Simulation summary

[Hf(C₃H₂O₄)₂(OH)(H₂O)₂]− in water, pentagonal bipyramidal, singlet, ligand bound by 4 carboxyl O; ligand, in any protonation state: malonate by B3LYP-D4/C-PCM with no outer waters -> shortest bond length from Hf to the ligand's carboxyl O 2.127 Å, longest bond length from Hf to the ligand's carboxyl O 2.174 Å, bond length from Hf to hydroxide 1.987 Å, bond length from Hf to water 2.305 Å